DFT results

1. vacancy-ordered double perovskite Cs2SnCl6 (Fm-3m), (111) surface, 6.2 Å film: r²SCAN VBM depth below vacuum 7.13 eV
2. Mo2S3Se (#8), 2D sheet, 2 layers: LDA (remark: doubtful) VBM depth below vacuum 5.20 eV
3. silicon carbide (SiC) (#187), 2D sheet, 4 layers: PBE0@PBE (remark: doubtful) VBM depth below vacuum 6.03 eV [experimental value: SiC (cubic, F-43m): ionisation energy = 7 eV (photoemission threshold)]
4. In3TeSeS (#8), 2D sheet, 2 layers: LDA (remark: doubtful) VBM depth below vacuum 5.55 eV